First-principles data

rev-vdW-DF2 gives acetylacetone (enol) adsorbed on Ru(0001), with a quarter layer of O in hcp hollows (2×2) (intact molecule, surface coverage 0.99 nm^-2) a shortest bond length between an O atom of the adsorbate and an Ru atom of the surface of 2.18 angstrom.